First-principles data

rev-vdW-DF2 predicts that the reaction Ti(NH)I* → TiI* + NH* on N/Ti-terminated TiN(100) (remark: this method puts whole depositions too far uphill) has a reaction energy E_rxn, non-interacting separate adsorbates of 2.45 eV.

r2SCAN+SOC + Boltzmann transport predicts that lutetium nickel germanide (LuNi2Ge2) (space group I4/mmm) (remark: the same calculation in r2SCAN missed its lab check) has a ρph along the a axis at 295 K of 30.9 μΩ-cm, an electron-phonon resistivity at 295 K along [001] of 16.0 μΩ-cm and an average electrical resistivity over crystal directions at 295 K, phonon scattering only of 23.6 μΩ-cm.

r2SCAN+rVV10 on rev-vdW-DF2 geometries gives an ordered monolayer of the carboxylic acid C9H18O2 (R-COOH → RCOO* + H*, R = octyl, H* on a surface anion) on bare (111) surface of Cu2O (remark: not checked against measurements; a non-stoichiometric surface may be more stable; a small difference, which magnifies errors; at one density or more, not every molecule is bonded to the surface; at one density or more, protons moved, so the layer isn't quite the equation's product; at one density or more, includes a rearrangement of the surface) a differential reaction energy per molecule from 3.23 to 4.84 molecules/nm² (negative = favorable) of -1.7 eV.

r2SCAN meta-GGA gives wurtzite-structure AlN containing 6.25 at.% magnesium and 2.08 at.% molybdenum relative to total cations (relaxed lattice parameters and positions (zero stress), one Al44Mg3MoN48 SQS, no configurational averaging) (remark: the same calculation in r2SCAN+rVV10 missed its lab check) an ordinary component of the high-frequency dielectric tensor, E ⊥ c of 4.41 and an optical dielectric constant along the c-axis of 4.70.